DFT results

1. hydroxylated hexagonal La2O3(0001), with 10.0 OH per nm², band of the bend of OH bonded to three La (the lower in wavenumber of 2 such; one mode per cell) at the reacting site before the step O-H* + SiMe3(NMe2) → O-SiMe3* + HNMe2, 1.2 nm² cell: DFT (PBEsol) (remark: such values missed their lab check in r2SCAN+rVV10; one of several forms of this termination) ω_harm 391 cm^-1
2. bare Mo(110), band of the bend of CH bonded to two C and Co (mixed with the C-C stretch of CH bonded to two C and Co; the 4th highest in wavenumber of 6 such; 2 modes per cell) at the reacting site after the step CoCp(CO)2 → Co(C5H5)(CO)* + CO*, 1.1 nm² cell: r²SCAN+rVV10 (remark: such values missed their lab check in r2SCAN+rVV10; the product may have lower forms) intensity-weighted average harmonic wavenumber 1003 cm^-1, harmonic frequency with H replaced by D 772 cm^-1
3. amorphous InGaZnO₄ surface with 6.9 OH groups per nm², band of the symmetric Mo-O stretch of O bonded to Ga and Mo (mixed with the Ga-O stretch of O bonded to Ga and Mo; one mode per cell) at the reacting site after the step O-H* + O-MoO2Cl* → (O)2MoO2* + HCl (earlier: MoO2Cl2 binds at O-H and loses Cl as HCl), 1.2 nm² cell: r²SCAN+rVV10 (remark: such values missed their lab check in r2SCAN+rVV10; one small patch, and a learned potential made the glass; the product may have lower forms) ω_harm 828 cm^-1, harmonic frequency with H replaced by D 835 cm^-1
4. magnesia, nitrogen–nitrogen defect pair (NO–NO), charge +2, D2h symmetry, local vibrational mode: the highest of 2, mainly a stretch of N-N: RPBE at r²SCAN's lattice (remark: its lab check passed, but had no case like this) harmonic vibrational wavenumber 1260 cm^-1
5. Si(110) slab with H atoms on the remaining surface sites, band of the symmetric B-H stretch of BH2 bonded to two Ge (one mode per cell) at the reacting site after the step B2H6(g) → BH3* + BH3(g) (at two bonded surface atoms (bare Ge and bare Ge)), 1.3 nm² cell: DFT (PBEsol) (remark: the product may have lower forms) ω_harm 2477 cm^-1
6. α-cristobalite SiO2(101) with 4.9 single silanols per nm², band of the O-H stretch of OH bonded to Hf (the 2nd highest in wavenumber of 3 such; one mode per cell) at the reacting site before the step Hf-O-H* + Hf(NMe2)4 → Hf-O-Hf(NMe2)3* + HNMe2 (earlier: HfCl4 binds at O-H and loses Cl as HCl, then H2O replaces the grafted group's Cl with OH, releasing HCl (three times)), 1.6 nm² cell: rev-vdW-DF2 (remark: such values missed their lab check in r2SCAN+rVV10) ω_harm 3728 cm^-1
7. α-stannous oxide (space group P4/nmm), hydrogen–hydrogen defect pair (Hᵢ–Hᵢ), charge 0, C4v symmetry, local vibrational mode: the 3rd highest of 3, mainly a rattling of the whole H2 molecule, 2-fold degenerate: r2SCAN meta-GGA harmonic vibrational wavenumber 574 cm^-1, harmonic mode frequency computed with fewer finite displacements for comparison across exchange-correlation functionals 576 cm^-1
8. zincblende SiGe, phosphorus–vacancy defect pair (PGe–VSi), an ordered alloy, charge +1, C3v symmetry, local vibrational mode: the only one, 2-fold degenerate: r2SCAN meta-GGA harmonic vibrational wavenumber 436 cm^-1, ω_harm (64-site cell, 1 k-point) 441 cm^-1
9. hydroxyl-covered (0001) face of alpha-Al₂O₃ with 15.3 bridged OH groups/nm², band of the rock of CH3 bonded to Si (mixed with the antisymmetric Si-C stretch of CH3 bonded to Si; the 3rd highest in wavenumber of 3 such; 2 modes per cell) at the reacting site before the step O-SiMe3* + Al2Me6 → O-Al2Me5* + SiMe4 (earlier: SiMe3(NMe2) binds at O-H and loses NMe2 as HNMe2), 1.4 nm² cell: DFT (PBEsol) (remark: such values missed their lab check in r2SCAN+rVV10) intensity-weighted average harmonic wavenumber 637 cm^-1
10. aluminum nitride, vacancy–hydrogen defect pair (V_N–Hᵢ), charge -1, C1 but nearly Cs symmetry, local vibrational mode: the 2nd highest of 3: HSE06 at r²SCAN's lattice harmonic vibrational wavenumber 1289 cm^-1
11. clean Ru(0001), band of the rock of CH3 bonded to O (2 modes per cell) at the reacting site before the step OMe* → H2C=O* + H* (earlier: OMe is adsorbed alone), 1.0 nm² cell: rev-vdW-DF2 (remark: such values missed their lab check in r2SCAN+rVV10) intensity-weighted average harmonic wavenumber 1118 cm^-1
12. bare GaN(10-10), gain peak (mostly the symmetric C-H stretch of CH3 bonded to N; the lower in wavenumber of 2 such) in the infrared difference spectrum (after less before, reacting groups only, field normal to the surface, 20 cm-1 line width) of the step Hf(NMe2)4 → Hf(NMe2)3* + NMe2*, 1.0 nm² cell: r²SCAN+rVV10 (remark: the product may have lower forms) ω_harm 2920 cm^-1